Calculated properties

With DD-RSH-CAM, we obtain for the point defect Sc_Bi in monoclinic BiSbTe3 (space group P2/m) (ordered alloy) a distance from the Sc atom to its nearest neighbour, Te (charge 0) of 2.94 Å and a displacement of the Sc atom from the lattice site (charge 0) of 0.24 Å.